DFT results

We ran r²SCAN on Y2Zn2In (Cmmm) and found that its mean atoms-in-molecules (AIM) charge on Y is 1.53 e, its mean atoms-in-molecules (AIM) charge on Zn is -0.95 e and its mean atoms-in-molecules (AIM) charge on In is -1.18 e.
We ran r²SCAN on MgNb3O8 (Cm) and found that its mean atoms-in-molecules (AIM) charge on Mg is 1.77 e, its mean atoms-in-molecules (AIM) charge on Nb is 2.75 e and its mean atoms-in-molecules (AIM) charge on O is -1.25 e.
When Bi2Te2Se (P21/m) is calculated with r2SCAN+rVV10, the mean atoms-in-molecules (AIM) charge on Bi is 0.89 e, the mean atoms-in-molecules (AIM) charge on Te is -0.56 e and the mean atoms-in-molecules (AIM) charge on Se is -0.66 e.
When Tl3SbSe3 (P213) is calculated with r2SCAN+rVV10, the mean atoms-in-molecules (AIM) charge on Tl is 0.51 e, the mean atoms-in-molecules (AIM) charge on Sb is 0.87 e and the mean atoms-in-molecules (AIM) charge on Se is -0.80 e.
We ran r2SCAN+rVV10 on C9H10NO9Sm (P-1) and found that its mean atoms-in-molecules (AIM) charge on N is -1.33 e, its mean atoms-in-molecules (AIM) charge on H is 0.35 e, its mean atoms-in-molecules (AIM) charge on Sm is 2.34 e, its mean atoms-in-molecules (AIM) charge on C is 0.78 e and its mean atoms-in-molecules (AIM) charge on O is -1.27 e.
We ran r²SCAN on Sr3Ir2Zn3 (Cmcm) and found that its mean atoms-in-molecules (AIM) charge on Sr is 1.31 e, its mean atoms-in-molecules (AIM) charge on Ir is -1.63 e and its mean atoms-in-molecules (AIM) charge on Zn is -0.22 e.
We ran r²SCAN on Ni3Ga2Te2 (R-3m) and found that its mean atoms-in-molecules (AIM) charge on Ni is -0.09 e, its mean atoms-in-molecules (AIM) charge on Ga is 0.41 e and its mean atoms-in-molecules (AIM) charge on Te is -0.28 e.
We ran r²SCAN on Rh7Ir3 (C2/m) and found that its mean atoms-in-molecules (AIM) charge on Rh is 0.06 e and its mean atoms-in-molecules (AIM) charge on Ir is -0.15 e.
We ran r2SCAN+rVV10 on K2Na2HgAs2 (R-3m) and found that its mean atoms-in-molecules (AIM) charge on K is 0.74 e, its mean atoms-in-molecules (AIM) charge on Na is 0.81 e, its mean atoms-in-molecules (AIM) charge on Hg is -0.37 e and its mean atoms-in-molecules (AIM) charge on As is -1.36 e.
When Ba6Ga2NF (Fm-3m) is calculated with r2SCAN+rVV10, the mean atoms-in-molecules (AIM) charge on Ba is 1.09 e, the mean atoms-in-molecules (AIM) charge on Ga is -1.90 e, the mean atoms-in-molecules (AIM) charge on N is -1.86 e and the mean atoms-in-molecules (AIM) charge on F is -0.90 e.
We ran r²SCAN on MgTaB4 (Immm) and found that its mean atoms-in-molecules (AIM) charge on Mg is 1.69 e, its mean atoms-in-molecules (AIM) charge on Ta is 1.52 e and its mean atoms-in-molecules (AIM) charge on B is -0.80 e.
When Nd2Mo4O15 (P-1) is calculated with r²SCAN, the mean atoms-in-molecules (AIM) charge on Nd is 2.36 e, the mean atoms-in-molecules (AIM) charge on Mo is 2.77 e and the mean atoms-in-molecules (AIM) charge on O is -1.05 e.